When GeNi<sub>4</sub>P<sub>3</sub>Y<sub>2</sub> (P-4m2) is calculated with DFT-r2SCAN, the reflectivity (450 nm) is 45 %, the reflectivity (550 nm) is 48 %, the reflectivity (633 nm) is 45 % and the reflectivity (650 nm) is 44 %. We ran DFT-r2SCAN on MgSnSr (P6<sub>3</sub>mc) and found that its average Bader charge of Sr is 1.31 e, its average Bader charge of Mg is 1.31 e and its average Bader charge of Sn is -2.63 e. We ran DFT-r2SCAN on CGeMgY<sub>2</sub> (P4/mmm) and found that its DOS-weighted average of E − E<sub>F</sub> over occupied C 2p states is -2.24 eV. We ran DFT-r2SCAN on HfInIrO<sub>6</sub> (P4<sub>2</sub>nm) and found that its volume per atom is 12 Å³/atom. We ran DFT-r2SCAN on Nb<sub>2</sub>Sn<sub>3</sub>Zr<sub>3</sub> (P6<sub>3</sub>/mcm) and found that its per-atom electron population of the occupied Sn(5p) states is 2.9 and its DOS-weighted average of E − E<sub>F</sub> over occupied Sn 5p states is -3.13 eV. We ran DFT-r2SCAN on CaNiH3 (Pm-3m) and found that its plasma frequency ω<sub>p</sub> is 5.26 eV, its v<sub>F</sub>,rms is 7.45 ×10⁵ m/s and its λ × ρ<sub>0</sub> is 13.3 ×10⁻¹⁶ Ω m². When SrNi(SeO4)2 (R-3) is calculated with r2SCAN+U shifted to the HSE06 gap, the n<sub>o</sub>(589 nm) is 1.86 and the refractive index n in the crystallographic c direction at λ = 589 nm is 1.80. When NbNiRh<sub>2</sub> (P4/mmm) is calculated with DFT-r2SCAN, the imaginary part of the interband dielectric function at 0.5 eV is 16, the imaginary part of the interband dielectric function at 0.75 eV is 29, the imaginary part of the interband dielectric function at 1 eV is 29, the imaginary part of the interband dielectric function at 1.25 eV is 38, the imaginary part of the interband dielectric function at 1.5 eV is 44 and the imaginary part of the interband dielectric function at 2 eV is 49.